Calculated properties

crystal & space group & functional & remark & result \\
\hline
Ti2Ni8IrPtAl4 & P4/mmm & r²SCAN & - & density 9.08 g cm⁻³; energy relative to competing phases 46 meV/atom; crystal binding energy relative to isolated atoms 5.24 eV per atom; Fermi-level density of states 0.36 per eV per atom \\
K3Sb(0001) covered by YPt2(110), lattice match 2 & - & r²SCAN+rVV10 with HSE06 band edges & this method failed a lab check: a barrier's change between two metals on one substrate & φBn -0.424 eV; φBp 1.29 eV \\
Nb2O5(100) covered by ZrSi2(001) & - & r²SCAN+rVV10 with HSE06 band edges & this method failed a lab check: a barrier's change between two metals on one substrate & φBn 0.266 eV; φBp 3.84 eV \\
NbAu2(10-10)/AlGaN2(010) [wurtzite (10-10)], lattice match 2 & - & r²SCAN+rVV10 & - & shortest distance across the interface 1.99 Å; interface dipole barrier 0.312 eV \\
Pnma LaScO3(100) on P-4m2 AlInP2(112) [zincblende (110)] & - & r²SCAN+rVV10 & - & ideal work of separation 1.64 J/m2; shortest distance across the interface 1.79 Å; interface dipole barrier -1.39 eV \\
Ba5Sb3Br & P63/mcm & r²SCAN+rVV10 & - & total magnetic moment per atom 0.00 Bohr magnetons per atom \\
Bi(01-12)/ZnSb2O6(100) & - & r²SCAN+rVV10 & - & shortest distance across the interface 2.17 Å; interface dipole barrier -2.34 eV \\
Zn2Mn3Cr3VSbS8 & P31m & r²SCAN & - & density 4.71 g cm⁻³; crystal binding energy relative to isolated atoms 3.77 eV per atom; Fermi-level density of states 0.103 per eV per atom \\
Ag(100)/Ca4Al6O13(100) & - & r²SCAN+rVV10 & this method failed a lab check: work of separation & ideal work of separation 0.592 J/m2 \\
Sc6Cd2N & Fm-3m & r²SCAN & - & density 4.67 g cm⁻³; energy relative to competing phases 26 meV/atom; crystal binding energy relative to isolated atoms 4.13 eV per atom; Fermi-level density of states 0.72 per eV per atom \\
Fm-3m BaS(100) on R-3m RbNdSe2(10-14) & - & r²SCAN+rVV10 with HSE06 band edges & 4f levels left out & band offset VBM(BaS) − VBM(RbNdSe2) -0.800 eV; band offset CBM(BaS) − CBM(RbNdSe2) -0.243 eV \\
NdGaO3(110)/hexagonal GaN(10-10) & - & r²SCAN+rVV10 & - & ideal work of separation 2.01 J/m2; shortest distance across the interface 1.86 Å; interface dipole barrier -0.758 eV \\
Zn3SiO4(O2) & C222_1 & r²SCAN & - & density 4.30 g cm⁻³; energy relative to competing phases 165 meV/atom; crystal binding energy relative to isolated atoms 4.36 eV per atom \\
ZnBe3O4 & I-42m & r²SCAN & - & ΔHf -2.56 eV per atom \\
TiRu6Si5 & Cmmm & r²SCAN & - & density 8.71 g cm⁻³; energy relative to competing phases 19 meV/atom; crystal binding energy relative to isolated atoms 6.23 eV per atom; Fermi-level density of states 0.10 per eV per atom \\
BaTiO3/KTaO3 on Y0.5Bi0.5ScO3(001) & - & a dielectric-dependent hybrid with spin–orbit coupling & - & band offset VBM(BaTiO3) − VBM(KTaO3) 0.424 eV; calculated band gap of BaTiO3 3.20 eV; calculated band gap of KTaO3 3.78 eV \\